First-principles data

Within r2SCAN, NaCdAs (P-62m) is found to have a theoretical density of 5.25 g cm⁻³, a decomposition energy (negative if stable) of 51 meV per atom, a cohesive energy per atom of 2.13 eV per atom and a density of states at the Fermi energy of 0.02 per eV per atom.

MnNb4Te4 (P4/m) was studied in r2SCAN, where its theoretical density equals 5.50 g cm⁻³, its decomposition energy (negative if stable) equals -15 meV per atom, its cohesive energy per atom equals 4.72 eV per atom and its density of states at the Fermi energy equals 0.24 per eV per atom.

Within r2SCAN, FeGa2Sn (P4/nmm) is found to have a theoretical density of 7.19 g cm⁻³, a decomposition energy (negative if stable) of 140 meV per atom, a cohesive energy per atom of 3.34 eV per atom and a density of states at the Fermi energy of 0.43 per eV per atom.

Within r2SCAN, Mn3CAs (P-4m2) is found to have a theoretical density of 6.19 g cm⁻³, a decomposition energy (negative if stable) of 122 meV per atom, a cohesive energy per atom of 4.16 eV per atom and a density of states at the Fermi energy of 0.49 per eV per atom.

HoGaBr6 (P2_1/c) (NM calculation) was studied in r²SCAN+rVV10, where its theoretical density equals 4.48 g cm⁻³.

Ti2SeS2 (P-1) was studied in r²SCAN+rVV10, where its theoretical density equals 4.38 g cm⁻³, its decomposition energy (negative if stable) equals -4 meV per atom, its cohesive energy per atom equals 5.32 eV per atom and its density of states at the Fermi energy equals 0.48 per eV per atom.

BiInWSe5 (P-1) was studied in r²SCAN+rVV10, where its theoretical density equals 7.34 g cm⁻³, its decomposition energy (negative if stable) equals 44 meV per atom, its cohesive energy per atom equals 3.92 eV per atom and its density of states at the Fermi energy equals 0.05 per eV per atom.

Within PBEsol, Co5AlSi2 (Immm) is found to have a theoretical density of 7.43 g cm⁻³, a decomposition energy (negative if stable) of 100 meV per atom and a density of states at the Fermi energy of 0.76 per eV per atom.

In4As2Se3 (Cc) was studied in r²SCAN+rVV10, where its theoretical density equals 5.39 g cm⁻³, its decomposition energy (negative if stable) equals 11 meV per atom and its cohesive energy per atom equals 3.28 eV per atom.

Within r²SCAN+rVV10, GeWTe3 (P4/nmm) is found to have a theoretical density of 8.09 g cm⁻³, a decomposition energy (negative if stable) of 349 meV per atom, a cohesive energy per atom of 3.74 eV per atom and a density of states at the Fermi energy of 0.63 per eV per atom.

Within r²SCAN+U+rVV10, BiCoGaO6 (P312) is found to have a theoretical density of 7.60 g cm⁻³ and a decomposition energy (negative if stable) of 87 meV per atom.

Y2BiO5 (P21) was studied in r²SCAN+rVV10, where its theoretical density equals 6.72 g cm⁻³, its decomposition energy (negative if stable) equals 49 meV per atom and its cohesive energy per atom equals 6.07 eV per atom.

tetragonal chalcocite (Cu2S) was studied in r²SCAN+rVV10, where its theoretical density equals 6.14 g cm⁻³ and its cohesive energy per atom equals 3.98 eV per atom. Measurements on it find a density of 5.93 g/cm³ (tetragonal, quenched high-pressure form, specific gravity). Measurements on Cu2S (phase not stated) find a cohesive energy of 3.55 eV per atom (heats of formation).

Hf2SnO6 (Pca2_1) was studied in r²SCAN+rVV10, where its theoretical density equals 8.77 g cm⁻³, its decomposition energy (negative if stable) equals 29 meV per atom and its cohesive energy per atom equals 6.97 eV per atom.

Within r2SCAN, SrPtAl (P-6m2) is found to have a theoretical density of 6.87 g cm⁻³, a decomposition energy (negative if stable) of 73 meV per atom, a cohesive energy per atom of 4.56 eV per atom and a density of states at the Fermi energy of 0.58 per eV per atom.

Within r²SCAN+rVV10, Ba3PbSe4 (Pm-3m) is found to have a theoretical density of 5.65 g cm⁻³, a decomposition energy (negative if stable) of 22 meV per atom and a cohesive energy per atom of 4.51 eV per atom.